{"compound": "Sc2Si5Sb3", "space_group": "Cm", "method": "r2SCAN+rVV10", "net magnetic moment [μB/atom]": 0.00}
{"compound": "Ca3RuO6", "space_group": "R-3", "method": "r2SCAN", "net magnetic moment [μB/atom]": 0.20}
{"compound": "Co4Pd12S7", "space_group": "I-43m, No. 217", "method": "r2SCAN", "net magnetic moment [μB/atom]": 0.00}
{"compound": "Ca3Pm3Tl2ON", "space_group": "R3m, No. 160", "method": "r2SCAN+rVV10", "remark": "4f moments left out", "net magnetic moment [μB/atom]": 0.00}
{"compound": "AlSi", "space_group": "Pmma, No. 51", "method": "r2SCAN", "net magnetic moment [μB/atom]": 0.00}
{"compound": "magnesite (magnesium carbonate)", "method": "r2SCAN", "net magnetic moment [μB/atom]": 0.00}
{"compound": "FeHfZrS5", "space_group": "P2/c", "method": "r2SCAN+rVV10", "net magnetic moment [μB/atom]": 0.00}
{"compound": "CsLiSn2", "space_group": "Fd-3m, No. 227", "method": "r2SCAN", "net magnetic moment [μB/atom]": 0.00}
{"compound": "Fe3O4 (iron(II,III) oxide)", "space_group": "Cc, No. 9", "experimental value": "Fe3O4 (magnetite): saturation moment per atom = 0.586 μB (extrapolated to 0 K)", "method": "r2SCAN+U", "net magnetic moment [μB/atom]": 0.00}
{"compound": "NaCa6Ni3O12", "space_group": "C2, No. 5", "method": "r2SCAN+U", "net magnetic moment [μB/atom]": 0.00}
{"compound": "Ti4Mo", "space_group": "Fmmm, No. 69", "method": "r2SCAN", "net magnetic moment [μB/atom]": 0.00}
{"compound": "AuWSe3", "space_group": "C2/m, No. 12", "method": "r2SCAN+rVV10", "net magnetic moment [μB/atom]": 0.00}
{"compound": "CuBe2GaS4", "space_group": "I-4", "method": "r2SCAN", "net magnetic moment [μB/atom]": 0.00}
{"compound": "ScGeO2(BO3)", "space_group": "P-1, No. 2", "method": "r2SCAN", "net magnetic moment [μB/atom]": 0.00}
{"compound": "SrCaMoTe4", "space_group": "Pnma", "method": "r2SCAN", "net magnetic moment [μB/atom]": 0.00}
{"compound": "Sc2Au3P4", "space_group": "P4/mmm, No. 123", "method": "r2SCAN+rVV10", "net magnetic moment [μB/atom]": 0.00}